compound; symmetry; case; method; volume [Å³ per atom]
Sr-Ru-Ga compound Sr2RuGa; R3m; under 4.5 GPa pressure; rev-vdW-DF2; 28.1
calcium strontium tantalum oxide (Ca3SrTa2O9); P63/m; -; MACE-MPA-0 (machine-learned potential); 15.2